Computed values

HSE06 run on tetragonal Pd12Au3In intermetallic [P4/mmm] finished: calculated energy gap = 0.0 eV
HSE06 run on Rb3WF8 [Cmc21] finished: calculated energy gap = 2.0 eV
r2SCAN run on orthorhombic Sr12Zn5In intermetallic [Immm] finished: calculated energy gap = 0.0 eV
HSE06 run on orthorhombic Ni5Ir2Zn intermetallic [Fmm2] finished: calculated energy gap = 0.0 eV
r2SCAN+rVV10 run on monoclinic Ag2SnTe2 (silver tin telluride) [Pm] finished: calculated energy gap = 0.4 eV
r2SCAN+rVV10 run on La6CoBi2 [Amm2] finished: calculated energy gap = 0.0 eV
r2SCAN run on orthorhombic LaMg2GeN [Cmcm] finished: calculated energy gap = 0.0 eV
HSE06 run on rhombohedral NiBrF2 [R-3m] finished: calculated energy gap = 0.0 eV